In the lab, Ni3Mn (Pm-3m) shows an ordered moment of 3.18 μB (for Mn, ordered alloy, average Mn moment). revTPSS gives L12 Ni3Mn (space group Pm-3m) a mean density of states in a window of roughly ±0.2 eV centred on E$_F$ of 0.828 states/eV per atom, a spin polarization around the Fermi energy of 4.61 % and a maximum local spin moment of 3.203 μ_B.